Simulation summary

compound & space group & functional & result \\
\hline
RuNi$_{7}$ & Fm$\bar{3}$m, no. 225 & GGA-PBEsol & electronic DOS in a window of about ±0.2 eV centered on the Fermi energy 1.731 states/eV per atom; spin polarization near the Fermi level -46.59 %; shear modulus (VRH average) 108.0 GPa; E$_{Hill}$ 281.6 GPa; single-crystal elastic constant C11 327.6 GPa; single-crystal elastic constant C12 194.0 GPa \\
CsYLuF$_{7}$ & Amm2, no. 38 & TPSS & electron band mass 0.52 m₀ \\